DFT results

At the GLLB-SC level, trigonal CdMg3S3Te (P3m1) (+2% equibiaxial strain in (0001), other strain components zero) shows a reciprocal of the direction-averaged inverse hole effective mass of 0.549 m_e.
At the GGA-PBE level, rhombohedral ScYAl2O6 (R32) shows a reciprocal of the direction-averaged inverse hole effective mass of 0.942 m_e.
According to LDA, ScGaAl2N4 (Pm) (-0.8% biaxial strain in the (001) plane) has a reciprocal of the direction-averaged inverse hole effective mass of 1.432 m_e.
At the GGA-PBEsol level, monoclinic GeSiO4 (P21) (pressure: 4 GPa) (remark: doubtful) shows a reciprocal of the direction-averaged inverse hole effective mass of 3.089 m_e.
According to GGA-PBEsol, orthorhombic AgAuS (Cmcm) (+0.75% (001) biaxial strain) has a reciprocal of the direction-averaged inverse hole effective mass of 0.118 m_e.
According to rev-vdW-DF2, Mo2SeTe3 (P3m1) (+2.4% biaxial strain in the (0001) plane, other dimensions held) has a reciprocal of the direction-averaged inverse hole effective mass of 1.302 m_e, an elastic strain energy of 13.49 meV atom⁻¹ and an average of the two in-plane principal stresses (tension taken as positive) of 3.687 GPa.
According to r²SCAN, cubic Cs3Bi (Fm-3m) (pressure: 2 GPa) has a reciprocal of the direction-averaged inverse hole effective mass of 0.650 m_e.
According to GGA-PBEsol, monoclinic Sc5In2N7 (C2/m) (remark: doubtful) has a reciprocal of the direction-averaged inverse hole effective mass of 0.633 m_e.